Calculated properties

crystal  system  method  remark  quadrupole coupling C_Q of ¹⁷O [MHz]
amorphous InGaZnO4 (cooled at 3 K/ps)  O atom (bonded to 1 In, 1 Ga and 2 Zn; 2.90 Å from the defect) at an O vacancy holding one H (charge +1; as H on metal; the missing O was bonded to 3 Ga; nearest metals Ga at 1.6 Å, Ga at 2.1 Å, Ga at 2.7 Å, Ga at 2.8 Å and In at 3.3 Å)  LAK on r2SCAN geometries  such values missed their lab check; a learned potential made the glass; includes a lasting rearrangement of the glass  -2.55